First-principles data

[PBEsol] Ti3Cu intermetallic in P4/mmm, neutral Cu_Ti (next to 4 Cu and 8 Ti), 32-atom cell (remark: doubtful: the average over energy may be far from the value at the Fermi level itself, and can even change the other way): density of states within about 0.4 eV of the Fermi level = 1.030 states/eV per atom
[PBEsol] CrPt2Al4 intermetallic in C2/m, Ge_Al (11-fold site), 1 in 24: density of states within about 0.4 eV of the Fermi level = 0.253 states/eV per atom, spin polarisation near the Fermi level = 2.05 %, net spin moment of the cell = 0.143 μB, largest spin moment on one atom = 2.788 μB
[HSE06] GeSi7 in R-3m, N substituting for Ge, under +0.8% of biaxial strain in the (0001) plane ({111} on the underlying cubic axes), 1 in 4: density of states within about 0.4 eV of the Fermi level = 0.353 states/eV per atom
[HISS] yttrium zirconium nitride (YZr3N4) in Cmmm, neutral H_i, 32-atom cell: density of states within about 0.4 eV of the Fermi level = 0.222 states/eV per atom
[rev-vdW-DF2] AsP2Pd3Sr2 in Immm: density of states within about 0.4 eV of the Fermi level = 0.399 states/eV per atom
[HSE06] Ta2NbW3Mo6 in Immm: density of states within about 0.4 eV of the Fermi level = 0.392 states/eV per atom
[r2SCAN+rVV10] Nb2Pt3 intermetallic in C2/m, Au_Pt (next to 8 Nb and 4 Pt), 1 in 21: density of states within about 0.4 eV of the Fermi level = 0.591 states/eV per atom
[r2SCAN] Y2Sc2CSb2 in I4/mmm, neutral C vacancy, 35-atom cell: density of states within about 0.4 eV of the Fermi level = 0.790 states/eV per atom